{"compound": "bond scission in CH₃OH* to give CH₃* and OH* on Ru(10-15) with a pre-existing C₂H₅ adlayer of density 5.9 nm⁻²", "system": "slab cell with a surface area of 1.35 nm²", "method": "RPBE//rev-vdW-DF2", "remark": "the layer has a lower arrangement that the search missed; the search may have missed a lower arrangement of the layer; the reactant is unbound in this method, so this means little", "reaction barrier measured from the adsorbed reactant [eV]": 1.85}
{"compound": "cubic boron monoarsenide", "space_group": "#216", "system": "Tiᵢ defect, in the lowest-energy configuration along its migration path", "method": "r²SCAN", "remark": "not checked against measurements", "relaxation volume ΔV_rel of the 0 charge state [Å³]": 16.3}
{"compound": "an adlayer of ZrCp on Al-terminated D023-ZrAl3(110)", "system": "2.45 nm² cell", "method": "RPBE//rev-vdW-DF2", "remark": "not checked against measurements", "average formation energy per adsorbate at a coverage of 0.4 nm⁻², relative to bulk Zr and gas-phase CH₄ and H₂ [eV]": 4.44, "average formation energy per adsorbate at a coverage of 0.8 nm⁻², relative to bulk Zr and gas-phase CH₄ and H₂ [eV]": 4.44, "average formation energy per adsorbate at a coverage of 1.6 nm⁻², relative to bulk Zr and gas-phase CH₄ and H₂ [eV]": 4.53, "average formation energy per adsorbate at a coverage of 2.0 nm⁻², relative to bulk Zr and gas-phase CH₄ and H₂ [eV]": 4.60, "average formation energy per adsorbate at a coverage of 2.9 nm⁻², relative to bulk Zr and gas-phase CH₄ and H₂ [eV]": 4.87, "average formation energy per adsorbate at a coverage of 3.3 nm⁻², relative to bulk Zr and gas-phase CH₄ and H₂ [eV]": 5.12}
{"compound": "PtCl₂(CO)₂ adsorbate on the Si-terminated (011) surface of PtSi (axis setting b < a < c) precovered with 15.8 Si atoms per nm²", "system": "slab cell with a surface area of 1.58 nm²", "method": "r2SCAN+rVV10//rev-vdW-DF2", "remark": "the same calculation in rev-vdW-DF2 missed its lab check on clean surfaces; the surface itself rearranges; an adsorbed state may be short-lived; a pose with a barely broken bond is lower; it may split as it lands; the search may have missed a lower arrangement of the layer; the clean surface was searched harder than the layer", "change in adsorbate binding energy from the clean surface (positive = weakened, negative = strengthened) [eV]": 0.69}
{"compound": "trigonal Ta₂N (tantalum heminitride)", "space_group": "#162", "system": "bromine trapped by the tantalum vacancy", "method": "r²SCAN", "remark": "not checked against measurements; the lowest interstitial has a host atom off its site, which may take a high barrier to reach; in the undisturbed crystal it would dissolve less, bind to vacancies more strongly and perhaps move faster; the small cell strains the interstitial, raising its energy", "log10 of the vacancy concentration per host atom required to trap 50% of the Br at 100 °C": -78.7, "log10 of the vacancy concentration per host atom required to trap 50% of the Br at 400 °C": -43.7, "log10 of the vacancy concentration per host atom required to trap 50% of the Br at 800 °C": -27.5}
{"compound": "bare MgO(100) surface", "system": "Cl atom (in Cl3Si; bonded to Si; Cl-Si 2.03 Å; one of 2 alike) of the adsorbed product of the step Si2Cl6 → SiCl3* + SiCl3* (SiCl3 = trichlorosilyl), adsorbate coverage of 0.71 per nm²", "method": "r2SCAN on r2SCAN+rVV10 geometries", "remark": "the product may have lower forms", "Cl Bader charge (ground state) [e]": -0.75, "Bader charge on core-ionised Cl, counting the hole's positive charge [e]": -0.02, "extra electrons in the adsorbate's Bader volumes with the core hole relative to the ground state (overestimate of charge transfer)": 0.14}
{"compound": "non-crystalline In-Ga oxide of metal composition In:Ga = 1:5", "system": "O atom (bonded to 3 Ga; 2.55 Å from the defect) at an O vacancy (charge +2; the missing O was bonded to 3 Ga; nearest metals Ga at 2.2 Å, Ga at 2.6 Å, Ga at 2.9 Å, Ga at 3.1 Å and Ga at 3.1 Å)", "method": "r²SCAN", "remark": "such values missed their lab check; a learned potential made the glass", "NQCC C_Q for ¹⁷O [MHz]": 6.71, "asymmetry parameter of the nuclear quadrupole interaction": 0.15}
{"compound": "gallium at a Σ = 17 (410)[001] symmetrical tilt boundary in an fcc copper bicrystal", "system": "energetically preferred site, 0.79 nm² of boundary area per solute atom", "method": "r²SCAN", "smallest Ga-Cu spacing around the Ga solute [Å]": 2.32, "net Bader charge of the Ga solute [e]": 0.24, "volume of the Voronoi polyhedron around the Ga solute [Å³]": 12.4}
{"compound": "clean Rh(111)", "system": "band of the C-O stretch of CO bonded to three Rh (one mode per cell) at the reacting site after the step CoCp(CO)2 → Co(C5H5)(CO)* + CO*, 1.0 nm² per periodic cell", "method": "r2SCAN+rVV10", "remark": "such values missed their lab check in r2SCAN+rVV10; the product may have lower forms", "vibrational frequency in the harmonic approximation [1/cm]": 1744, "harmonic vibrational frequency upon H-to-D isotopic substitution [1/cm]": 1744}
{"compound": "HfZrO4", "space_group": "Pc", "system": "Sc on Hf's site next to interstitial H, polar orthorhombic phase, Hf and Zr in alternate (001) planes, charge +1, spin 1/2, about C1 symmetry, nucleus: O with 1 Sc at 2.15 Å, 1 Hf at 2.26 Å and 1 Zr at 2.28 Å, with the most spin", "method": "r2SCAN on HSE06 geometries", "nuclear quadrupole coupling constant of ¹⁷O [MHz]": -11.8, "net unpaired spin inside the atomic Voronoi polyhedron [electrons]": 0.713}
{"compound": "fluorinated α-Al₂O₃(0001) with 10.2×10¹⁴ F/cm²", "system": "ligand transfer F* + Si(CH3)3(NMe2) → NMe2* + SiF(CH3)3, which hands NMe2 to a top Al atom (originally bonded to 2 O and 2 F), 1.37 nm² slab cell", "method": "r2SCAN+rVV10", "remark": "the starting site has a lower form", "d_N-Al (new bond, product) [Å]": 1.74}
{"compound": "amorphous phase of In-Ga-Zn-O with 1:2:1 cation stoichiometry", "system": "O atom (bonded to 1 In and 2 Ga; 3.45 Å from the defect) at an O vacancy holding one H (charge +1; as H on metal; the missing O was bonded to 1 In, 1 Ga and 1 Zn; nearest metals Zn at 2.0 Å, Ga at 2.0 Å, In at 2.9 Å, Ga at 3.1 Å and Ga at 3.2 Å)", "method": "r²SCAN", "remark": "such values missed their lab check; a learned potential made the glass", "NQCC C_Q for ¹⁷O [MHz]": 5.11, "asymmetry parameter of the nuclear quadrupole interaction": 0.65}
{"compound": "gas-phase ion-pair formation e⁻ + Nb(O)HEt2 → NbHEt2⁺ + O⁻ + e⁻", "method": "B2GP-PLYP-D3(BJ)//ωB97X-D3(BJ)", "remark": "not checked against measurements", "thermodynamic energy threshold E_thr at 0 K [eV]": 12.84}
{"compound": "clean Ge(001)-(2×1)", "system": "reaction SbH3(g) → SbH2* + H* (dissociative adsorption) at the two atoms of one dimer (bare Ge and bare Ge), in-plane supercell area 2.56 nm²", "method": "r2SCAN+rVV10", "transition-state interatomic distance of the Sb–Ge bond made in the reaction [Å]": 2.66, "transition-state interatomic distance of the H–Ge bond made in the reaction [Å]": 2.09, "transition-state interatomic distance of the Sb–H bond broken in the reaction [Å]": 1.86, "lower bound on the magnitude of the imaginary frequency at the transition state [1/cm]": 751}
{"compound": "clean Au(111)", "system": "ordered monolayer of the alcohol C4H10O (R-OH → RO* + ½ H2, R = butyl), 4.58 molecules/nm², 1 per cell", "method": "optB88-vdW on rev-vdW-DF2 geometries", "remark": "not checked against measurements; noisy by about 0.05 eV; without the herringbone reconstruction", "WF of the uncoated surface [eV]": 5.46}
{"compound": "cubic ordered ZnSe₀.₂₅S₀.₇₅", "space_group": "#215", "system": "Mnᵢ defect, ordered alloy", "method": "r2SCAN with HSE06 band edges", "remark": "a lower state may be missing; a charge may not be stable", "lowest stable defect charge state [e]": -1}